First-principles data

Task: estimate the transition-state theory on HSE06-D3(BJ)//r2SCAN+rVV10 with a ωB97M-V cluster correction result for the etch step (*Ge)SiHCl2 + H2O(g) → *GeH + SiHCl2(OH)(g) (H2O breaking the last Si-Ge back bond) on Ge(111) surface with each topmost Ge atom bonded to one H atom (simulation cell of 1.25 nm²) (remark: r2SCAN+rVV10 missed its lab check on barriers).
Answer: log10 of the rate of crossing the barrier in s⁻¹ (from the gas at 1 Torr, per free site, 25 °C) -19.3, log10 of the rate of crossing the barrier in s⁻¹ (from the gas at 1 Torr, per free site, 250 °C) -10.1, log10 of the rate of crossing the barrier in s⁻¹ (from the gas at 1 Torr, per free site, 600 °C) -5.2 and log10 of the rate constant of crossing the barrier in s⁻¹ (from the adsorbed state, 25 °C) -12.9